First-principles data

1. hcp rhenium, +2.4% biaxial strain in the (0001) plane, other dimensions held: r2SCAN meta-GGA (remark: doubtful) mean Fermi velocity 4.595 10⁵ m/s
2. AuCu2In (P3m1), on the lattice of AuAg2In: DFT (PBE) (remark: doubtful) mean Fermi velocity 9.620 10⁵ m/s
3. fcc silver, at 4.5 GPa: r2SCAN meta-GGA mean Fermi velocity 14.88 10⁵ m/s, Drude plasma energy (mean over directions) 9.508 eV, resistivity times mean free path, ρλ (mean over directions) 8.289 10⁻¹⁶ Ω m² [experiment: Ag (Fm-3m) at ambient pressure: plasma energy = 9.1 eV (Drude, interband term separate)]
4. B2 AuZn (Pm-3m, No. 221): DFT (PBE) (remark: doubtful) mean Fermi velocity 16.03 10⁵ m/s